{"formula": "otherwise clean 2×1 surface of fully strained Ge0.875Sn0.125(001) on Ge, in-plane strain −1.9%", "case": "reaction Cl* + H* → HCl(g) (recombinative desorption) at neighbouring atoms of two dimers in one row (Ge-Cl and Ge-H), periodic surface cell, 2.56 nm²", "xc": "RPBE//r²SCAN+rVV10", "remark": "not checked against measurements; a state with two lone dangling bonds may have a lower, spin-polarized form; one random arrangement of the alloy", "ΔE to the non-interacting products (reaction energy) [eV]": 1.16, "surface reaction energy excluding product desorption [eV]": 1.21, "E_des of the gaseous product [eV]": -0.05}
{"formula": "monoclinic HfO2", "case": "complex formed by magnesium replacing hafnium and tin replacing hafnium, lowest-energy configuration for each charge state", "xc": "HSE06 hybrid DFT", "remark": "the pair may not be bound; not checked against measurements", "relaxation volume of the defect with charge -4, electron chemical potential at the VBM [Å3]": 17.9, "charge-state -4 relaxation volume, Fermi level pinned to the conduction band edge [Å3]": 17.7, "slope of defect formation energy vs. (001) biaxial tensile strain, charge state -4, Fermi level at VBM [meV/%]": -361, "strain sensitivity of the charged-state formation energy at the VBM, q = -4, uniaxial tensile stress along [100], signed per unit tensile strain [meV/%]": -262}
{"formula": "hydroxylated (-111) face of monoclinic-phase ZrO2 bearing 4.5 bridging OH groups per square nanometer", "case": "F atom (bonded to Zr of the surface; accepting an H bond from O; one of 2 alike) of reacted ClF3 (split into ClF (on O) and 2 × F (on Zr)), surface coverage 0.75 nm⁻²", "xc": "r²SCAN ΔSCF on r²SCAN+rVV10 geometries", "remark": "not checked against measurements; other products may be lower", "F 1s CLS relative to gas-phase ClF3 (F bonded to Cl, averaged over 3 atoms) [eV]": -4.57, "F 1s initial-state CLS relative to the F bonded to Cl in the free ClF3 molecule, mean of 3 such atoms [eV]": -3.21, "CLS_FS of F 1s with respect to F bonded to Cl in gaseous ClF3, a mean over 3 such atoms [eV]": -1.36}
{"formula": "cubic Al", "sg": "Fm-3m", "case": "pair of Mn atoms, each substituting for Al,, supercell size: 108 sites", "xc": "RPBE on rescaled r²SCAN geometries", "remark": "not checked against measurements; may not be converged with the k-mesh; only an order of magnitude, with no vibrational entropy", "common logarithm of the equilibrium pair formation constant at 100 °C (pairs over the product of unbound solutes, each normalised per host atom, at infinite dilution)": 1.9, "common logarithm of the equilibrium pair formation constant at 400 °C (pairs over the product of unbound solutes, each normalised per host atom, at infinite dilution)": 1.6}